the gas-phase dissociative ionization e⁻ + BBr3(NHMe2) → BBr3⁺ + HNMe2 + 2 e⁻ was studied in CCSD(T)//ωB97X-D3(BJ) (remark: not checked against measurements), where its reaction threshold energy from thermochemistry at 0 K equals 12.00 eV. the gas-phase ion-pair formation e⁻ + MgCpPh → MgPh⁺ + Cp⁻ + e⁻ was studied in r2SCAN-D4//ωB97X-D3(BJ) (remark: not checked against measurements), where its reaction threshold energy from thermochemistry at 0 K equals 8.44 eV. the gas-phase ion-pair formation e⁻ + Sn(NMe2) → Sn⁻ + NMe2⁺ (rearranged) + e⁻ was studied in PBE0-D3(BJ)//ωB97X-D3(BJ) (remark: not checked against measurements), where its reaction threshold energy from thermochemistry at 0 K equals 7.09 eV. Within B2GP-PLYP-D3(BJ)//ωB97X-D3(BJ), the gas-phase dissociative ionization e⁻ + W(CO)5(PMe3) → W(CO)4(PMe3) + CO⁺ + 2 e⁻ (remark: not checked against measurements) is found to have a reaction threshold energy from thermochemistry at 0 K of 16.13 eV. the gas-phase dissociative ionization e⁻ + Fe(C6H6)(C4H6) → Fe(C4H6) + C6H6⁺ + 2 e⁻ (ligand: butadiene) was studied in r2SCAN-D4//ωB97X-D3(BJ) (remark: not checked against measurements; the double hybrid and the other functionals disagree), where its reaction threshold energy from thermochemistry at 0 K equals 11.37 eV. Within CCSD(T)//ωB97X-D3(BJ), the gas-phase ion-pair formation e⁻ + SiF3(OSiMe3) → SiF2(OSiMe3)⁺ (rearranged) + F⁻ + e⁻ (remark: not checked against measurements) is found to have a reaction threshold energy from thermochemistry at 0 K of 9.74 eV. Within r2SCAN-D4//ωB97X-D3(BJ), the gas-phase ion-pair formation e⁻ + MoCl4(thf)2 → MoCl4(thf)⁻ + THF⁺ + e⁻ (thf: tetrahydrofuran) (remark: not checked against measurements) is found to have a reaction threshold energy from thermochemistry at 0 K of 7.27 eV. e + Co(CF3)(CO)4 → CO + Co(CF3)(CO)3+ + 2e (dissociative ionization, gas phase) was studied in B2GP-PLYP-D3(BJ)//ωB97X-D3(BJ) (remark: not checked against measurements; the double hybrid and the other functionals disagree), where its reaction threshold energy from thermochemistry at 0 K equals 10.71 eV. the gas-phase dissociative electron attachment e⁻ + VH(OEt)3 → V(OEt)3 + H⁻ was studied in r2SCAN-D4//ωB97X-D3(BJ) (remark: not checked against measurements), where its reaction threshold energy from thermochemistry at 0 K equals 1.72 eV. the gas-phase dissociative ionization e⁻ + Pd(MeCp)(allyl) → Pd(allyl) + MeCp⁺ + 2 e⁻ was studied in ωB97M-V//ωB97X-D3(BJ) (remark: not checked against measurements; a ground state's spin is unsure), where its reaction threshold energy from thermochemistry at 0 K equals 10.98 eV. the gas-phase dissociative ionization e⁻ + HfF(NMe2) → HfF + NMe2⁺ (rearranged) + 2 e⁻ was studied in r2SCAN-D4//ωB97X-D3(BJ) (remark: not checked against measurements), where its reaction threshold energy from thermochemistry at 0 K equals 9.67 eV. Within CCSD(T)//ωB97X-D3(BJ), the gas-phase ion-pair formation e⁻ + TeCl(OtBu) → TeCl⁻ + OtBu⁺ (rearranged) + e⁻ (remark: not checked against measurements) is found to have a reaction threshold energy from thermochemistry at 0 K of 6.02 eV. Within B2GP-PLYP-D3(BJ)//ωB97X-D3(BJ), the process e⁻ + NbCl5(C2H4) → NbCl5⁻ + C2H4 (DEA, gas phase) (remark: not checked against measurements) is found to have a reaction threshold energy from thermochemistry at 0 K of -2.77 eV. Within CCSD(T)//ωB97X-D3(BJ), the gas-phase dissociative ionization e⁻ + triaz → (CH3)2CHNN + NiPr⁺ (rearranged) + 2 e⁻ (parent molecule: the neutral radical of the 1,3-diisopropyltriazenido ligand) (remark: not checked against measurements) is found to have a reaction threshold energy from thermochemistry at 0 K of 8.20 eV. Within CCSD(T)//ωB97X-D3(BJ), the gas-phase dissociative electron attachment e⁻ + SiCl2(OtBu) → SiCl(OtBu) + Cl⁻ (remark: not checked against measurements) is found to have a reaction threshold energy from thermochemistry at 0 K of -0.84 eV. Within r2SCAN-D4//ωB97X-D3(BJ), the gas-phase dissociative ionization e⁻ + Ru(acac)2(cod) → Ru(acac)2 + cod⁺ + 2 e⁻ (acac: acetylacetonato, cod: 1,5-cyclooctadiene) (remark: not checked against measurements) is found to have a reaction threshold energy from thermochemistry at 0 K of 10.67 eV. the gas-phase ion-pair formation e⁻ + Cu(NMe2)2 → Cu(NMe2)⁻ + NMe2⁺ (rearranged) + e⁻ was studied in r2SCAN-D4//ωB97X-D3(BJ) (remark: not checked against measurements), where its reaction threshold energy from thermochemistry at 0 K equals 8.02 eV. the gas-phase dissociative electron attachment e⁻ + Pd(MeCp)(allyl) → Pd(MeCp) + allyl⁻ was studied in r2SCAN-D4//ωB97X-D3(BJ) (remark: not checked against measurements), where its reaction threshold energy from thermochemistry at 0 K equals 2.77 eV. Within PBE0-D3(BJ)//ωB97X-D3(BJ), the gas-phase ion-pair formation e⁻ + MoO2(NH2)(iPr-amd) → MoO(NH2)(iPr-amd)⁺ + O⁻ + e⁻ (iPr-amd: N,N'-diisopropylacetamidinato) (remark: not checked against measurements) is found to have a reaction threshold energy from thermochemistry at 0 K of 10.02 eV. the gas-phase dissociative ionization e⁻ + SiCl2(NMe2) → SiCl2 + NMe2⁺ (rearranged) + 2 e⁻ was studied in CCSD(T)//ωB97X-D3(BJ) (remark: not checked against measurements), where its reaction threshold energy from thermochemistry at 0 K equals 8.02 eV. Within B2GP-PLYP-D3(BJ)//ωB97X-D3(BJ), the gas-phase dissociative electron attachment e⁻ + Co(MeCp)(chd) → Co(chd)⁻ + MeCp (chd: 1,3-cyclohexadiene) (remark: not checked against measurements; the double hybrid and the other functionals disagree; a ground state's spin is unsure) is found to have a reaction threshold energy from thermochemistry at 0 K of 5.29 eV. the gas-phase dissociative ionization e⁻ + Hf(NH2)(NMe2) → Hf(NH2) + NMe2⁺ (rearranged) + 2 e⁻ was studied in ωB97M-V//ωB97X-D3(BJ) (remark: not checked against measurements), where its reaction threshold energy from thermochemistry at 0 K equals 9.63 eV. the gas-phase dissociative electron attachment e⁻ + Mg(NHMe)(NEtMe) → Mg(NHMe) + NEtMe⁻ was studied in r2SCAN-D4//ωB97X-D3(BJ) (remark: not checked against measurements), where its reaction threshold energy from thermochemistry at 0 K equals 2.16 eV. Within ωB97M-V//ωB97X-D3(BJ), the gas-phase dissociative ionization e⁻ + Sc(iPr)Cl2 → Sc(iPr)Cl⁺ + Cl + 2 e⁻ (remark: not checked against measurements) is found to have a reaction threshold energy from thermochemistry at 0 K of 11.15 eV.